- Au diffusion along the coincidence interface of Cu(111) with Ti-terminated TiN(111), matched at 4:3 surface cells, rotated by 30°, TiN strained by -2.4% and -2.4%: PBEsol (remark: the same calculation in r2SCAN missed its lab check; an idealized interface) energy barrier for migration along [-101] of the pair formed by Au on a Cu site and a Cu vacancy 0.74 eV, energy barrier for migration along [1-21] of the pair formed by Au on a Cu site and a Cu vacancy 0.74 eV